Calculated properties

orthorhombic K3AuSn4 (Pmmn, #59) was studied in r2SCAN, where its volume equals 36.3 Å³ per atom. CdAlSbTe (R3m) was studied in r2SCAN, where its volume equals 32.1 Å³ per atom. Within r2SCAN+rVV10, rhombohedral Sc2SbS (R-3m, #166) is found to have a volume of 21.1 Å³ per atom. triclinic N2S4O2 (P-1, #2) was studied in r2SCAN+rVV10, where its volume equals 18.1 Å³ per atom.